Simulation summary

We ran PBE0@PBE on AsSI in Pnma (-1% isotropic strain within the (001) plane) and found that its calculated smallest direct gap is 2.968 eV.

We ran GLLB-SC on ordered Ga0.5Al0.5Sb in P-4m2 (at p = 2 GPa) and found that its calculated smallest direct gap is 0.975 eV.